First-principles data

Q: What does r2SCAN give for palladium monosilicide (space group #62) (structure type MnP, b < a < c, shear plane (010), shear direction [100], all other σij = 0)?
A: The distance between the Pd-Si neighbours that the load stretches most (at 0% shear strain) is 2.593 Å, the distance between the Pd-Si neighbours that the load stretches most (at 1.4% shear strain) is 2.614 Å, the distance between the Pd-Si neighbours that the load stretches most (at 3.5% shear strain) is 2.649 Å, the distance between the Pd-Si neighbours that the load stretches most (at 7% shear strain) is 2.719 Å, the distance between the Pd-Si neighbours that the load stretches most (at 10.5% shear strain) is 2.807 Å and the distance between the Pd-Si neighbours that the load stretches most (at 14% shear strain) is 2.910 Å.